Simulation summary

Cd4BeSe5 (space group I-4) by perturbation theory (r2SCAN) => ε∞ used in AMSET 6.4
Sn(NH3)ICl (space group P1) by r2SCAN+rVV10 => net magnetization 0.0 μ_B/atom